According to r²SCAN+U+rVV10, orthorhombic Ba1 Co2 Ni3 O10 (Cmcm, no. 63) (NM calculation) has a ρ of 4.73 g/cm^3. According to r²SCAN, trigonal Au5 C4 Ta6 (P-3m1, no. 164) has a net magnetic moment μ of 0.00 Bohr magnetons per atom. According to r²SCAN+rVV10, orthorhombic Pb1 S1 (Cmcm, no. 63) has a ρ of 7.70 g/cm^3, an energy relative to the most stable decomposition products of 19 meV atom⁻¹ and an E_coh of 3.74 eV/atom. As measured, Pb1 S1 (NaCl type, Fm-3m) has a cohesive energy of 135.9 kcal/mol, or 2.947 eV per atom. As measured, Pb1 S1 (cubic, Fm-3m) has a density of 7500 kg/m³ (299 K). According to r²SCAN, monoclinic Au1 Bi3 Pd1 (P21/m, no. 11) (slab: large) has an Ead of H using r²SCAN of 0.29 eV. At the r²SCAN level, tetragonal Co1 N1 (P42/mnm, no. 136) shows an atomic volume of 10.4 Å^3/atom. At the r²SCAN+rVV10 level, La4BiSe3 (Pmmm) shows a rigidity modulus of 35 GPa and a modulus of elasticity in tension of 90 GPa. At the r²SCANh level, triclinic Ca15 Ge1 O20 Zn4 (P1, no. 1) shows an atomic volume of 13.1 Å^3/atom. At the HSE06+D3 level, monoclinic As2 B3 P1 (Cc, no. 9) shows an E_form of -0.27 eV/atom. At the r²SCAN level, Ta15C13 (Immm) shows an incompressibility of 315 GPa. At the r²SCAN+rVV10 level, orthorhombic Hf4 In1 Nb8 Sb8 Si12 Te4 (Cmmm, no. 65) shows an E_form of -0.56 eV/atom. According to derived from HSE06, and from the study of self-trapping (r²SCAN+rVV10, with the carrier's self-interaction removed), Cu(N2)(AsF6) (P21/c) has a computed energy gap minus the level depth of the self-trapped hole polaron of 1.55 eV. At the r²SCAN+rVV10 level, a trigonal Cd1 Mg4 Te5(01-11) slab (P3m1, no. 156) (remark: perhaps lowered by a distortion) shows a surface formation energy of 0.49 J/m2. According to r²SCAN, a trigonal Ir1 K1 S2(10-11) slab (P-3m1, no. 164) has a surface formation energy of 0.68 J/m2. At the r²SCAN level, the (100) surface of MgZnSi2P4 (I-4) shows a surface formation energy of 1.07 J/m2. According to r²SCAN, a triclinic Cs1 Pb1 Rb1 S3(01-1) slab (P-1, no. 2) has a surface formation energy of 0.14 J/m2. At the PBEsol level, spinel Li2ZnTi3O8 shows a ρ of 3.98 g/cm^3 and an energy relative to the most stable decomposition products of 42 meV atom⁻¹. When it is measured, the density is 3.97 g/cm³ (ordered spinel, X-ray density). According to r²SCAN, NbCr2C2 (Cmcm) has an E_form of -0.07 eV/atom. At the r²SCAN+rVV10 level, orthorhombic Al1 Ga2 In1 O6 (Pna21, no. 33) shows a splitting between the lowest and next conduction bands at the conduction band minimum of 2.36 eV, a smallest separation ΔE_min to the next band for near-edge hole states of 0.00 eV, a hole effective mass in the lightest direction of 13.10 m₀, a largest principal effective mass of holes of 18.71 m₀, a splitting between the spin-up and spin-down valence band maxima of 0.00 eV and a vertical energy spacing from the valence band edge to the next band below of 0.05 eV. At the r²SCAN+D4 level, monoclinic Te3 Y2 (C2/m, no. 12) shows an atomic volume of 34.9 Å^3/atom. At the r²SCAN level, the (31-1) surface of Ca2Ti3O8 (C2/m) shows an ionization potential (IP) of 6.91 eV. According to PBEsol, monoclinic Ca1 N4 Y4 (P2/m, no. 10) (remark: the magnetic order is undecided) has a max. atomic moment of 0.05 μ_B, a volume magnetization μ0M of 0.04 T and an absolute value of the spin polarization at EF of 47 %. At the r²SCAN level, ScNiSi2 (Cmcm) shows an atomic volume of 14.0 Å^3/atom. According to r²SCAN, PuMg7B16 (P6/mmm) has a max. atomic moment of 3.88 μ_B, a volume magnetization μ0M of 0.00 T, an absolute value of the spin polarization at EF of 0.00 % and a lowest energy among non-FM spin configurations, referenced to FM of -22 meV per magnetic atom. According to r²SCAN+rVV10, monoclinic F8 Mn1 Ti1 (C2/m, no. 12) has a rigidity modulus of 25 GPa and a modulus of elasticity in tension of 61 GPa.